With r2SCAN, we obtain for CaPd8 (space group I4/mmm, no. 139) a formation enthalpy of -0.2 eV atom⁻¹.
With r2SCAN, we obtain for Ca2Pt2Cu (space group C2/c, no. 15) a formation enthalpy of -0.8 eV atom⁻¹.
Calculations on TiTaCuAu (space group P4mm, no. 99) with r2SCAN yield a formation enthalpy of -0.2 eV atom⁻¹.
With r2SCAN, we obtain for YRu2Zn20 (space group Fd-3m, no. 227) a formation enthalpy of -0.2 eV atom⁻¹.
With r²SCAN+U+rVV10, we obtain for CoICl (space group Pna2_1, no. 33) a formation enthalpy of -0.6 eV atom⁻¹.
With r2SCAN, we obtain for MgVPd14 (space group P4/mmm, no. 123) a formation enthalpy of -0.2 eV atom⁻¹.
With r2SCAN, we obtain for RhPt7B3 (space group Cm) a formation enthalpy of -0.2 eV atom⁻¹.
Calculations on Co5CuGa4 (space group P4/mmm) with r2SCAN yield a formation enthalpy of -0.1 eV atom⁻¹.
With r²SCAN+U, we obtain for Mn3Sn(PO4)6 (space group P1) a formation enthalpy of -2.1 eV atom⁻¹.
Calculations on CaSc2HfO6 (space group R3, no. 146) with r2SCAN yield a formation enthalpy of -3.7 eV atom⁻¹.
Calculations on Rb3SmBi2Te6 (space group C2/m, no. 12) with r²SCAN+rVV10 yield a formation enthalpy of -1.0 eV atom⁻¹.
With r²SCAN+rVV10, we obtain for RbKTe5 (space group Cm, no. 8) a formation enthalpy of -0.6 eV atom⁻¹.